First-principles data

Q: What does GGA-PBEsol give for Ti self-diffusion along the (11-21)[1-100] symmetric tilt grain boundary in hcp Ti (remark: the same calculation in r2SCAN missed its lab check)?
A: The V_Ti migration barrier along [1-100] is 0.17 eV, the V_Ti migration barrier along [11-2-6] is 0.17 eV and the diffusion barrier of the Ti self-interstitial along [1-100] is 0.47 eV.